Computed values

[r2SCAN+rVV10] antipolar Pbca-Hf0.5Zr0.5O2 with 3.12% of the host cations replaced by barium and 1.56% of the oxygen sites left vacant to compensate, ε_xx = ε_yy = 0% referred to the polar phase's (111) plane, this phase's own lowest-energy orientation, one SQS realization, Zr16Hf15BaO63: effective coordination number of Ba = 7.3, average first-shell bond length of Ba = 2.624 Å, effective coordination number of Hf = 6.7, average first-shell bond length of Hf = 2.131 Å, effective coordination number of Zr = 6.7, average first-shell bond length of Zr = 2.149 Å